{"formula": "non-crystalline lanthanum-oxygen (40 at.% La and 60 at.% O)", "case": "Pt at an interstitial site (Pt_{i}), site-to-site average", "xc": "HSE06", "remark": "this method missed its lab check; a learned potential made the glass", "+1 → 0 charge transition level above the valence band top, atoms fixed in the relaxed structure of charge state +1 [eV]": 2.78, "Ec − E_vert(+1→0) [eV]": 1.98, "0 → +1 charge transition level above the valence band top, atoms fixed in the relaxed structure of charge state 0 [eV]": 0.58, "Ec − E_vert(0→+1) [eV]": 4.18, "-1 → 0 charge transition level above the valence band top, atoms fixed in the relaxed structure of charge state -1 [eV]": 1.47, "Ec − E_vert(-1→0) [eV]": 3.30}
{"formula": "amorphous ZrO2", "case": "Pd on Zr's site, mean over sites", "xc": "HSE06", "remark": "this method missed its lab check; a learned potential made the glass", "-1 → -2 charge transition level above the valence band top, atoms fixed in the relaxed structure of charge state -1 [eV]": 3.45, "Ec − E_vert(-1→-2) [eV]": 1.76, "-2 → -1 charge transition level above the valence band top, atoms fixed in the relaxed structure of charge state -2 [eV]": 0.76, "Ec − E_vert(-2→-1) [eV]": 4.45, "-3 → -2 charge transition level above the valence band top, atoms fixed in the relaxed structure of charge state -3 [eV]": 2.13, "Ec − E_vert(-3→-2) [eV]": 3.08}
{"formula": "non-crystalline titanium-oxygen (33.3 at.% Ti and 66.7 at.% O)", "case": "Cl substituting for O (ClO), site-to-site average", "xc": "HSE06", "remark": "this method missed its lab check; a learned potential made the glass; only 3 of 6 sites gave a value", "-1 → 0 charge transition level above the valence band top, atoms fixed in the relaxed structure of charge state -1 [eV]": 2.67, "Ec − E_vert(-1→0) [eV]": 1.57}
{"formula": "non-crystalline tantalum-oxygen (28.6 at.% Ta and 71.4 at.% O)", "case": "Be substituting for Ta (BeTa), site-to-site average", "xc": "HSE06", "remark": "this method missed its lab check; a learned potential made the glass; only 2 of 6 sites gave a value", "-3 → -2 charge transition level above the valence band top, atoms fixed in the relaxed structure of charge state -3 [eV]": 0.36, "Ec − E_vert(-3→-2) [eV]": 4.61}